First-principles data

| formula | space group | case | method | remark | result |
|---|---|---|---|---|---|
| Ba2Ag4SnGe3 | P-4m2 | neutral Ge interstitial, 30-atom cell, from the pure elements | r2SCAN meta-GGA | doubtful | E_form 1.25 eV |
| (112̄0)-oriented Ni₃Ti₂Si₄ surface | P3̄m1, No. 164 | 7.6-Å-thick slab | HSE06 hybrid DFT | - | calculated VBM–CBM gap 0.00 eV |
| (010)-oriented InMgLiO₃ surface | Imm2, No. 44 | 8.6-Å-thick slab | HSEsol | - | electron affinity (EA) 2.62 eV |
| Sn₂CaTe₃ | - | (001) thin film, thickness ≈ 13 Å, indexed as {110} in the underlying cubic cell, S substituted for the outermost Te | r2SCAN meta-GGA | - | calculated smallest valence-to-conduction band gap at the same k-point 0.901 eV |
| Ga₅RhZr₃ | P31m, No. 157 | neutral vacant Zr site, 27-atom simulation cell | r2SCAN meta-GGA | - | average nearest-neighbor outward relaxation at the defect site -0.033 Å; maximum displacement of a host atom from its unrelaxed position 0.110 Å |
| NbSn2 | I4/mmm | (100) surface, 9.1 Å film | r2SCAN meta-GGA | - | surface formation energy 1.58 J/m² |
| CuMoTi | P4/nmm, No. 129 | neutral Cu antisite on the Ti site, 24-atom supercell, elemental reference states | r2SCAN meta-GGA | - | E_form 1.42 eV |
| (112̄0)-oriented Bi₂YLa surface | R3̄m, No. 166 | 11.3-Å-thick slab | r2SCAN meta-GGA | - | calculated VBM–CBM gap 0.00 eV |
| MgSbSe2Br | C2/m | (100) surface, 13.0 Å film | HSE06 hybrid DFT | - | electron affinity (EA) 4.22 eV |
| (010)-oriented In₂Ba₃As₄ surface | C2/m, No. 12 | 8.8-Å-thick slab | HSE06 hybrid DFT | - | calculated VBM–CBM gap 1.01 eV |
| Mg2Al2Se5 | P-3m1 | sheet, 1 layer | HSE06+D3 | - | calculated VBM–CBM gap 2.33 eV |
| AgH4WNS4 | I-4 | Ge substituting for N, 1 in 4 | r2SCAN+D3(BJ) | - | reflectance (589 nm) 25.95 %; index of refraction at 589 nm 3.074; absorption index k at 589 nm 0.087; index of refraction at 193 nm 1.808; absorption index k at 193 nm 1.149 |
| Mg₂AlSbO₆ | R3, No. 146 | - | HSE06 hybrid DFT | - | orientationally averaged effective hole mass (harmonic average) 1.846 m_e |
| SnAl₂MgO₆ | R3, No. 146 | - | r2SCAN meta-GGA | - | shear modulus (VRH average) 120.1 GPa; E_Hill 301.6 GPa; elastic stiffness constant C11 402.8 GPa; elastic stiffness constant C12 151.2 GPa; elastic stiffness constant C13 102.1 GPa; elastic stiffness constant C33 343.9 GPa |
| TiNbMoCo | Imm2 | - | DFT (PBEsol) | - | unit cell dimension a 3.185 Å; lattice parameter b 4.250 Å; lattice constant c 8.659 Å; mass density 8.377 g/cm3; average nearest-neighbor distance 2.656 Å; minimum nearest-neighbour distance 2.656 Å |
| Hf₃Co₂Si₄ | C2/m, No. 12 | - | r2SCAN meta-GGA | - | unit cell dimension a 9.821 Å; lattice parameter b 3.853 Å; lattice constant c 7.425 Å |
| In3P2As | Pmn21 | - | DFT (PBEsol) | - | volume 26.3 Å3/atom |
| PdSi₂ | Pnnm, No. 58 | - | r2SCAN meta-GGA | doubtful: the k-mesh, or the interpolation on it, may be too coarse | D(E) averaged from about 0.4 eV below to about 0.4 eV above EF 0.305 states/eV per atom |
| MoWNbSe₆ | Cm, No. 8 | - | r2SCAN+D3(BJ) | - | volume 20.8 Å3/atom |
| ZnSn₆CdO₈ | Pm, No. 6 | - | r2SCAN+D3(BJ) | - | D(E) averaged from about 0.4 eV below to about 0.4 eV above EF 0.126 states/eV per atom |
| (111)-oriented SnZr₃ surface | Pm3̄m, No. 221 | 15.3-Å-thick slab | r2SCAN meta-GGA | - | average nearest-neighbor distance 3.097 Å; distance between the top and bottom atomic planes of the slab 13.25 Å; minimum nearest-neighbour distance 3.058 Å |
| ordered Mg₀.₁₂₅Cd₀.₈₇₅Te | Cm, No. 8 | S substituting for Te (site 3 of 8), substituted fraction x = 1/24 | HSE06 hybrid DFT | doubtful: it includes the strain energy of another functional's geometry | substitution energy E_sub -0.15 eV |
| Pb5SnS5Se | Pm | neutral Pb vacancy (site 5 of 5), 24-atom cell | r2SCAN meta-GGA | - | average nearest-neighbor outward relaxation at the defect site 0.057 Å; maximum displacement of a host atom from its unrelaxed position 0.183 Å |
| (112̄0)-oriented Zn₂HgSe₂Te surface | P3m1, No. 156 | 8.4-Å-thick slab | HISS | - | calculated VBM–CBM gap 2.33 eV |
| MnCu₂SiSe₄ | Pmn2₁, No. 31 | Pd substituting for Cu, substituted fraction x = 1/8 | DFT (PBEsol) | - | calculated E_LUMO − E_HOMO 0.000 eV |
| GaZnTiHf | I4̄m2, No. 119 | - | DFT (PBEsol) | - | elastic stiffness constant C13 105.0 GPa; elastic stiffness constant C33 168.8 GPa; elastic stiffness constant C44 99.66 GPa; Poisson's ratio (Hill) 0.307; isotropic aggregate VP 4.631 km/s; polycrystalline shear wave velocity 2.444 km/s |
| AlCuIrRu | P4mm, No. 99 | - | DFT-LDA | doubtful: it includes the strain energy of another functional's geometry | E_f -0.18 eV/atom |
| CaLa2Se4 | P2/m | neutral Se vacancy (5-fold site), 28-atom cell, from the pure elements | r2SCAN meta-GGA | - | E_form 4.99 eV |
| BaMg8Al4 | I4/mmm | - | DFT-LDA | - | D(E) averaged from about 0.4 eV below to about 0.4 eV above EF 0.406 states/eV per atom |
| rhombohedral NbKO₃ | - | Ni substituting for Nb, Ni doping level: 11.1% | DFT (PBEsol) | - | largest on-site spin moment 0.044 μB |
| Au3Cu | Pmmn | (001) surface, 9.8 Å film | r2SCAN meta-GGA | - | average nearest-neighbor distance 2.765 Å; distance between the top and bottom atomic planes of the slab 7.904 Å; minimum nearest-neighbour distance 2.756 Å |
| (101̄0)-oriented FeMg₂BaH₈ surface | P3̄m1, No. 164 | 11.7-Å-thick slab | r2SCAN meta-GGA | - | surface formation energy 0.51 J/m² |